| crystal | symmetry | case | theory | remark | result | measured |
|---|---|---|---|---|---|---|
| Sr2MgS3 | P-3m1 | - | DFT (PBEsol) | - | C13 39.63 GPa; C33 103.6 GPa; C44 41.63 GPa; Poisson's ratio νH in the Hill approximation 0.263; polycrystalline longitudinal sound velocity 5.457 km s⁻¹; aggregate shear-wave velocity VS 3.094 km s⁻¹ | - |
| Rb2K2CdP2 | R-3m | - | BEEF-vdW | - | ΔEf -0.4 eV atom⁻¹ | - |
| NaLi2AcP2 | P-3m1 | - | DFT (PBEsol) | - | ΘD (elastic) 369.5 K | - |
| 1T-TiSe2 | - | -0.75% strain applied along the [11-20] axis | rev-vdW-DF2 | - | density of states N(E) averaged over approximately EF ± 0.2 eV 0.335 states/eV per atom; Fermi velocity averaged over the Fermi surface 3.821 10⁵ m/s; E(ε) − E(0) 0.453 meV atom⁻¹; uniaxial stress (tension positive) -0.753 GPa | - |
| CuInSn6 | R-3 | - | DFT (r2SCAN) | - | atomic volume 26 Å³ per atom | - |
| Fe5Co4Ni | P4/m | - | optPBE-vdW | doubtful: it includes the strain energy of another functional's geometry | ΔEf 0.0 eV atom⁻¹ | - |
| MnCoZrSi2 | I-4m2 | - | PBEsol+DMFT | - | calculated bandgap energy 0.0 eV | - |
| Sc5Ta4S | I4/mmm | - | HLE17 | doubtful | density of states N(E) averaged over approximately EF ± 0.2 eV 1.045 states/eV per atom | - |
| Ti4V5 | I4/mmm | - | DFT (r2SCAN) | - | mass per unit volume 5.501 g cm⁻³; nearest-neighbor distance averaged over all atoms 2.588 Å; a-axis lattice constant 9.400 Å; length of lattice vector c 3.048 Å; mean bond length between the Ti site and its 14 nearest neighbours 2.894 Å | - |
| Ag2GeS3 | Cc | -1.5% (001) biaxial strain | DFT (r2SCAN) | - | hole effective mass (harmonic mean over directions) 0.452 m_0; E(ε) − E(0) 2.760 meV atom⁻¹; half-trace of the in-plane stress tensor (compression negative) -1.265 GPa | - |
| Ag2Al2SeS3 | C2 | - | AK13 | - | me* 0.32 m_0 | - |
| Pt5Pd | P4/mmm | - | DFT (r2SCAN) | - | density of states N(E) averaged over approximately EF ± 0.2 eV 1.773 states/eV per atom | - |
| TaS2 | R-3m | +1.2% strain applied along the [11-20] axis | r2SCAN+D3(BJ) | - | length of lattice vector c 35.80 Å; mass per unit volume 6.899 g cm⁻³; nearest-neighbor distance averaged over all atoms 2.464 Å; minimum first-shell distance around S 2.464 Å; longest S bond length in the first coordination shell 2.470 Å; average transverse strain -0.248 % | unstrained TaS2 (6R, R-3m): a = 3.335, c = 35.85 Å; unstrained TaS2 (trigonal): density 7.1 g/cm³ (powder, pyknometric) |
| Co2CuPtRu2Si6 | Pm | - | DFT (r2SCAN) | - | density of states N(E) averaged over approximately EF ± 0.4 eV 0.438 states/eV per atom | - |
| In3Ga3Se4Te2 | - | atomically thin sheet | PBE0@PBE | - | calculated bandgap energy 2.6 eV | - |
| inverse Heusler Fe2CoSi | F-43m | +2% biaxial strain in the (001) plane | DFT (r2SCAN) | - | density of states N(E) averaged over approximately EF ± 0.2 eV 0.533 states/eV per atom; Fermi velocity averaged over the Fermi surface 4.018 10⁵ m/s; spin polarization P close to the Fermi level -14.80 %; maximum atom-resolved spin moment 2.837 μ_B; local orbital moment on the most magnetic species 0.028 μ_B; E(ε) − E(0) 6.820 meV atom⁻¹ | - |
| YNiMn | Pmma | - | PET-OMat-S (machine-learned potential) | - | ΔEf -0.1 eV atom⁻¹ | - |
| CrFe2Ru | I4/mmm | - | vdW-DF | doubtful | density of states N(E) averaged over approximately EF ± 0.2 eV 1.041 states/eV per atom; Fermi velocity averaged over the Fermi surface 3.495 10⁵ m/s; spin polarization P close to the Fermi level -40.27 %; maximum atom-resolved spin moment 1.224 μ_B | - |
| RhCu5 | P-3m1 | - | DFT (PBEsol) | - | density of states N(E) averaged over approximately EF ± 0.2 eV 0.550 states/eV per atom | - |
| ordered Nb0.375Ta0.625 | P4/mmm | - | BLYP | - | density of states N(E) averaged over approximately EF ± 0.2 eV 1.428 states/eV per atom | - |
| SrP2PtO6 | R-3m | - | DFT-LDA | - | calculated bandgap energy 1.5 eV | - |
| Ti2Fe3Al | P4/mmm | +1% uniaxial strain along [001] | hybrid DFT (HSE06) | - | calculated bandgap energy 0.0 eV | - |
| In | Pa-3 | - | hybrid DFT (HSE06) | - | calculated bandgap energy 0.0 eV | In (I4/mmm): band gap 0 eV (a metal, no gap) |
| TlSe-type In0.5Ga0.5Te | - | +1% strain applied along the [100] axis | MACE-MPA-0 (machine-learned potential) | - | atomic volume 32 Å³ per atom | - |